| compound | space group | theory | cell volume per atom [Å³/atom] |
|---|---|---|---|
| CaWON2 | Pmc21 | r²SCAN | 12.8 |
| SrMoO3(SeO3) | P-1 | r²SCAN | 14.4 |
| Ca2NiGa2 | C2/m | r²SCAN | 21.8 |
| Y2Pt3Zn | Fmmm | r²SCAN | 20.1 |
| YScIn | I4mm | r²SCAN | 26.1 |
| Eu6UO12 | R-3 | r²SCAN | 14.9 |
| Fr3Mn2Br7 | I4/mmm | r2SCAN+U+rVV10 | 35.0 |
| ZrPd2Pt | Cmcm | r²SCAN | 16.1 |
| FeRh4CuIn2 | P4/mmm | r²SCAN | 14.8 |
| C4H12O3P2 | C2/c | r2SCAN+rVV10 | 9.0 |
| La3CuSe6 | P2_1/m | r2SCAN+rVV10 | 25.8 |
| Ho2CuGe6 | Amm2 | r²SCAN | 19.1 |
| ordered Ba0.5Ca0.5B6 | Fm-3m | r²SCAN | 10.6 |
| La3ScS6 | P2_1/m | r2SCAN+rVV10 | 24.8 |
| Ti14TaNb | Amm2 | r²SCAN | 17.5 |
| Ca4Sb2Te | I-42d | r2SCAN+rVV10 | 30.0 |